DFT results

fluorinated rutile-type SnO2(110) with 4.7 F/nm² in on-top sites and 4.7 F/nm² in bridge sites, surface Sn atom (bonded to F and 5 O; 1.9 Å below the surface's top heavy atom; one of 6 alike); r²SCAN ΔSCF on r²SCAN+rVV10 geometries (remark: its lab check passed, but had no case like this; its calibration, in a metal, may not carry over); Sn 3d5/2 ionization potential (IP, relative to vacuum, aligned to one experimental line): 494.58 eV